- As2SeTe2, ultrathin sheet, in the Sb2SeTe2 lattice: BLYP theoretical electronic band gap 0.22 eV